Compound	System	Theory	Remark	Result
a-InGaO (In:Ga = 1:2)	In atom (bonded to 5 O at 2.05 to 2.19 Å), undefected host, quenched structure no. 4	LAK on r²SCAN geometries	such values missed their lab check, which had only other elements; a learned potential made the glass	quadrupole coupling C_Q of ¹¹⁵In 166 MHz
amorphous In-Zn oxide (In:Zn = 1:3)	In atom (bonded to 6 O; 3.99 Å from the defect) at an O vacancy holding one H (charge -1; as H on metal; the missing O was bonded to 3 In and 1 Zn; nearest metals In at 1.6 Å, In at 2.0 Å, Zn at 2.3 Å, In at 2.7 Å and In at 3.6 Å)	LAK on r²SCAN geometries	such values missed their lab check, which had only other elements; a learned potential made the glass; it may ionize in a larger cell; metals trap two of the electrons, and in HSE06 such forms are almost never as stable as charge +1	quadrupole coupling C_Q of ¹¹⁵In -197 MHz
In-Ga-Zn oxide (amorphous, 2:1:2 metal atomic ratio)	In atom (bonded to 4 O at 2.04 to 2.10 Å), undefected host, quenched structure no. 5	LAK on r²SCAN geometries	such values missed their lab check, which had only other elements; a learned potential made the glass; the sign means little, as η is near 1	quadrupole coupling C_Q of ¹¹⁵In -155 MHz
a-InZnO (In:Zn = 5:1)	In atom (bonded to 5 O at 2.06 to 2.23 Å), undefected host, quenched structure no. 7	r²SCAN with semicore states	such values missed their lab check, which had only other elements; a learned potential made the glass	quadrupole coupling C_Q of ¹¹⁵In 200 MHz
a-InGaO (In:Ga = 3:1)	In atom (neighbours O at 2.09, 2.14, 2.21, 2.24 and 2.28 Å; H at 1.84 Å; nearest metal Ga at 3.09 Å; 1.84 Å from the defect) at an O vacancy holding two H (charge 0; as two H on metals; the missing O was bonded to 3 In and 1 Ga; nearest metals In at 2.1 Å, Ga at 2.2 Å, In at 2.3 Å, In at 2.4 Å and In at 3.3 Å)	LAK on r²SCAN geometries	such values missed their lab check, which had only other elements; a learned potential made the glass	quadrupole coupling C_Q of ¹¹⁵In -138 MHz; field-gradient asymmetry η 0.39
In-Ga-Zn oxide (amorphous, 2:3:1 metal atomic ratio)	In atom (bonded to 6 O; 3.13 Å from the defect) at interstitial H (charge -1; as a hydroxyl; nearest metals Ga at 2.3 Å, In at 2.7 Å, In at 2.8 Å, In at 3.1 Å and Ga at 3.2 Å)	DFT (r2SCAN)	such values missed their lab check, which had only other elements; a learned potential made the glass; it may ionize in a larger cell; metals trap two of the electrons, and in HSE06 such forms are almost never as stable as charge +1	quadrupole coupling C_Q of ¹¹⁵In 185 MHz; field-gradient asymmetry η 0.88
In-Ga-Zn oxide (amorphous, 10:1:1 metal atomic ratio)	In atom (bonded to 4 O; to 5 O without the defect; 3.35 Å from the defect) at interstitial H (charge +1; as a hydroxyl; nearest metals In at 2.6 Å, In at 2.6 Å, Zn at 2.7 Å, In at 2.8 Å and In at 3.3 Å)	HSE06 on r²SCAN geometries	such values missed their lab check, which had only other elements; a learned potential made the glass	quadrupole coupling C_Q of ¹¹⁵In 255 MHz
amorphous In-Zn oxide (In:Zn = 1:1)	In atom (bonded to 5 O; 2.96 Å from the defect) at an O vacancy with one H 2.0 Å away (charge -1; as H on metal; the missing O was bonded to 3 In and 1 Zn; the metals nearest to the vacant site are Zn at 1.5 Å, In at 2.0 Å, In at 2.3 Å, In at 2.8 Å and In at 3.0 Å)	LAK on r²SCAN geometries	such values missed their lab check, which had only other elements; a learned potential made the glass; it may ionize in a larger cell; metals trap two of the electrons, and in HSE06 such forms are almost never as stable as charge +1	quadrupole coupling C_Q of ¹¹⁵In -82 MHz
amorphous In-Ga-Zn oxide (In:Ga:Zn = 5:1:3)	In atom (bonded to 6 O; 2.82 Å from the defect) at interstitial H (charge -1; as a hydroxyl; nearest metals Zn at 2.5 Å, Zn at 2.8 Å, In at 2.8 Å, In at 2.8 Å and Zn at 2.8 Å)	HSE06 on r²SCAN geometries	such values missed their lab check, which had only other elements; a learned potential made the glass; it may ionize in a larger cell; metals trap two of the electrons, and in HSE06 such forms are almost never as stable as charge +1; includes a lasting rearrangement of the glass	quadrupole coupling C_Q of ¹¹⁵In 311 MHz
amorphous In-Ga oxide (In:Ga = 1:5)	In atom (with a share of the trapped electrons; neighbours O at 2.12, 2.14, 2.17 and 2.29 Å; nearest metal Ga at 2.66 Å; 1.8 Å from the defect) at an O vacancy (charge 0; the missing O was bonded to 1 In and 2 Ga; nearest metals Ga at 1.5 Å, In at 1.8 Å, Ga at 2.3 Å, Ga at 3.2 Å and Ga at 3.4 Å)	LAK on r²SCAN geometries	such values missed their lab check, which had only other elements; a learned potential made the glass	quadrupole coupling C_Q of ¹¹⁵In 378 MHz; field-gradient asymmetry η 0.50
In-Ga-Zn oxide (amorphous, 1:2:1 metal atomic ratio)	In atom (bonded to 5 O at 2.05 to 2.33 Å), undefected host, quenched structure no. 6	LAK on r²SCAN geometries	such values missed their lab check, which had only other elements; a learned potential made the glass	quadrupole coupling C_Q of ¹¹⁵In -160 MHz
In-Ga-Zn oxide (amorphous, 3:2:1 metal atomic ratio)	In atom (bonded to 5 O; 3.04 Å from the defect) at interstitial H (charge +1; as a hydroxyl; nearest metals Zn at 2.3 Å, Ga at 2.4 Å, In at 2.6 Å, Ga at 3.0 Å and In at 3.0 Å)	DFT (r2SCAN)	such values missed their lab check, which had only other elements; a learned potential made the glass	quadrupole coupling C_Q of ¹¹⁵In -263 MHz; field-gradient asymmetry η 0.70
amorphous In-Ga oxide (In:Ga = 1:1)	In atom (bonded to 6 O; 3.16 Å from the defect) at an O vacancy (charge +2; the missing O was bonded to 2 In and 1 Ga; nearest metals In at 1.9 Å, In at 2.3 Å, Ga at 2.6 Å, Ga at 3.1 Å and In at 3.2 Å)	LAK on r²SCAN geometries	such values missed their lab check, which had only other elements; a learned potential made the glass	quadrupole coupling C_Q of ¹¹⁵In 229 MHz
a-InGaO (In:Ga = 2:1)	In atom (bonded to 6 O; 3.06 Å from the defect) at interstitial H (charge -1; as a hydroxyl; nearest metals In at 2.4 Å, Ga at 2.4 Å, In at 2.6 Å, In at 2.6 Å and In at 3.1 Å)	HSE06 on r²SCAN geometries	such values missed their lab check, which had only other elements; a learned potential made the glass; metals trap two of the electrons, and in HSE06 such forms are almost never as stable as charge +1; includes a lasting rearrangement of the glass	quadrupole coupling C_Q of ¹¹⁵In 142 MHz
amorphous In2O3	In atom (bonded to 6 O; 3.50 Å from the defect) at an O vacancy holding one H (charge -1; as H on metal; the missing O was bonded to 4 In; nearest metals In at 1.9 Å, In at 2.2 Å, In at 2.4 Å, In at 2.4 Å and In at 3.4 Å)	HSE06 on r²SCAN geometries	such values missed their lab check, which had only other elements; a learned potential made the glass; it may ionize in a larger cell; metals trap two of the electrons, and in HSE06 such forms are almost never as stable as charge +1; includes a lasting rearrangement of the glass	quadrupole coupling C_Q of ¹¹⁵In -226 MHz
amorphous In-Ga-Zn oxide (In:Ga:Zn = 4:1:1)	In atom (bonded to 5 O; 3.97 Å from the defect) at an O vacancy (charge 0; the missing O was bonded to 3 In and 2 Zn; nearest metals In at 1.5 Å, In at 2.3 Å, In at 2.4 Å, Zn at 2.4 Å and Zn at 2.5 Å)	LAK on r²SCAN geometries	such values missed their lab check, which had only other elements; a learned potential made the glass	quadrupole coupling C_Q of ¹¹⁵In -157 MHz